First-principles data

MgSc₅Pt₄ (P4/mmm), (101)-oriented surface, t_film = 9.8 Å by r²SCAN+SOC → work function φ 3.84 eV
IrAu₂Zn₅ (I4/mmm), (100)-oriented surface, t_film = 8.0 Å by PBEsol (remark: doubtful: the cells may differ in a second way, such as a distortion that only some of them made, so their differences needn't come from the stated change) → work function φ 4.25 eV
YTaN₂ (R3̄m), (101̄0)-oriented surface, t_film = 4.6 Å by r²SCAN → work function φ 3.47 eV
ordered La₂AsTe₀.₅S₀.₅ (Imma), (110)-oriented surface, t_film = 9.2 Å by r²SCAN → work function φ 2.75 eV